Computed values

amorphous-phase InGaZnO4, In atom (bonded to 6 O; to 5 O without the defect; 3.80 Å from the defect) at interstitial H (charge -1; as H on metal; nearest metals Ga at 1.6 Å, Zn at 1.8 Å, Zn at 2.9 Å, Ga at 3.1 Å and Zn at 3.5 Å)
functional: r²SCAN
remark: such values missed their lab check, which had only other elements; a learned potential made the glass; usually not the lowest form at this charge; includes a lasting rearrangement of the glass
¹¹⁵In quadrupolar coupling constant C_Q: 177 MHz
electric-field-gradient (EFG) asymmetry η: 0.57

alpha-quartz SiO2 [P3_221, trigonal], pair made of the oxygen vacancy and a substitutional phosphorus impurity at the silicon site, lowest-energy structure taken separately for each charge
functional: HSE
remark: not checked against measurements
minimum principal component of the elastic dipole tensor, charge state +1, Fermi level at the valence band maximum (positive for expansion): -12.9 eV
middle of the three eigenvalues of the elastic dipole P, charge state q = +1, Fermi level pinned at the VBM, P > 0 for expansion: -4.7 eV
P_max(q = +1, EF = E_VBM), largest eigenvalue of the elastic dipole tensor (positive = expansion): 0.3 eV